compound  space group  case  theory  remark  result
Ni2GeSi  Pmc21  +3% uniaxial strain along [001]  SCAN  -  computed bandgap energy 0.0 eV
CdTeMoO6  -  2D form, +3% in-plane uniaxial strain perpendicular to the shortest lattice vector, other dimensions fixed  PET-OMat-S (machine-learned potential)  -  energy relative to the unstrained structure 2.601 meV/atom; uniaxial stress (tension positive) 2.033 N/m
t-Te  -  ε_biax = +1.5% in the (0001) plane, all other strains zero  PBEsol+D3  -  energy relative to the unstrained structure 3.598 meV/atom; mean biaxial stress (tension positive) 1.178 GPa
Sr2FeVO6  P4/mmm  at 8 GPa  PBEsol  -  volume change -4.052 %
Pb5SSe2Te2  Imm2  -  PBEsol  -  E_form -0.4 eV/atom
WTe2  -  2D form, +1.6% in-plane uniaxial strain perpendicular to the shortest lattice vector, other dimensions fixed  PBEsol  -  valence band maximum below the vacuum level 4.8 eV
CdZn3O4  Amm2  -  MACE-MPA-0 (machine-learned potential)  -  lowest zone-center optical phonon frequency (negative if imaginary) 60.55 cm⁻¹
Co3TlN  Pm-3m  -  PET-OMat-S (machine-learned potential)  without LO-TO splitting  highest Γ-point phonon frequency 496 cm⁻¹
cubic NaTaO3  -  biaxially strained by +2% in the (001) plane  LDA  doubtful  conduction-band effective mass 0.39 mₑ
CuAu-ordered Ga2AsSb  P-4m2  -1.2% biaxial strain in the (001) plane  r2SCAN  -  lowest zone-center optical phonon frequency (negative if imaginary) 66.17 cm⁻¹
ScTaO4  P-4m2  at a pressure of 9 GPa  PET-OMat-S (machine-learned potential)  -  average volume per atom 10 A^3/atom
Si8CGe7  C2  biaxially strained by +0.75% in the (001) plane  GFN1-xTB (tight binding)  -  directionally averaged hole effective mass (harmonic mean) 0.279 mₑ; energy relative to the unstrained structure 1.114 meV/atom; mean biaxial stress (tension positive) 1.113 GPa